DFT results

Formula & Case & Functional & Remark & Standard deviation of the whole ESR pattern from In, Ga and H hyperfine splittings [mT] & Standard deviation of the whole ESR pattern from In, Ga and H hyperfine splittings (without the nucleus that adds most) [mT] & Participation ratio of the spin (as a share of a cell of about 170 atoms) \\
\hline
InGaZnO4 in the amorphous state & O vacancy (charge +1; the missing O was bonded to 1 In and 2 Ga; nearest metals Ga at 2.2 Å, In at 2.3 Å, Ga at 2.9 Å, In at 2.9 Å and Zn at 3.6 Å) & LAK on r2SCAN geometries & not checked against measurements; a learned potential made the glass; this form is never the stable one in HSE06 & 182.2 & 49.6 & 0.053 \\